Computed values

crystal & system & functional & remark & result \\
\hline
OH-terminated α-cristobalite SiO$_{2}$(101) with 4.9 single Si-OH groups per nm² & band of the Si-O stretch of OH bonded to Hf and Si (mixed with the torsion of OH bonded to Si; 2 modes per cell) at the reacting site before the step Hf-O-H* + AlMe3 → Hf-O-AlMe2* + CH4 (earlier: HfCl4 binds at O-H and loses Cl as HCl, then H2O replaces the grafted group's Cl with OH, releasing HCl (three times)), computational cell 1.6 nm² in area & r²SCAN+rVV10 & such values missed their lab check in r2SCAN+rVV10 & harmonic vibrational frequency (intensity-weighted average) 843 cm^-1; ω$_{harm}$ (D in place of H) 734 cm^-1 \\
β-Si3N4(0001) with 6.0 NH2 and 6.0 NH per nm² & band of the bend of CH bonded to two C and Ru (mixed with the C-C stretch of CH bonded to two C and Ru; the 3rd highest in wavenumber of 4 such; 3 modes per cell) at the reacting site after the step N-H* + Ru(EtCp)(dmpd) → N-Ru(EtCp)* + Hdmpd (dmpd = 2,4-dimethylpentadienyl), 1.5 nm² cell & PBEsol & such values missed their lab check in r2SCAN+rVV10; the product may have lower forms & harmonic vibrational frequency (intensity-weighted average) 991 cm^-1 \\
HfO$_{2}$(-111) (monoclinic, hydroxylated, terminal OH 2.3/nm², bridging OH 2.3/nm²) & band of the bend of CH bonded to two C and Hf (mixed with the C-C stretch of CH bonded to two C and Hf; the 3rd highest in wavenumber of 6 such; 4 modes per cell) at the reacting site after the step O-H* + HfCp2Cl2 → O-Hf(C5H5)2Cl* + HCl, computational cell 1.3 nm² in area & r²SCAN+rVV10 & such values missed their lab check in r2SCAN+rVV10; the product may have lower forms & harmonic vibrational frequency (intensity-weighted average) 1093 cm^-1 \\
clean Si(001)-(2×1) surface & band of the scissor of GeH2 bonded to two Ge (mixed with the scissor of GeH2 bonded to Ge; one mode per cell) at the reacting site after the step Ge2H6(g) → Ge2H5* + H* (at neighbouring atoms of two dimers in one row (bare Si and bare Ge)), computational cell 2.4 nm² in area & r²SCAN+rVV10 & the product may have lower forms & harmonic vibrational wavenumber ν̃ 842 cm^-1; ω$_{harm}$ (D in place of H) 601 cm^-1 \\